r²SCAN on HSE06 geometries run on rutile SnO2 in P42/mnm, Cd on Sn's site, charge 0, spin 1, about D2h symmetry finished: summed spin population Σρ(Cd) = 0.25 electrons, summed spin population Σρ(O) = 1.78 electrons, summed spin population Σρ(Sn) = -0.02 electrons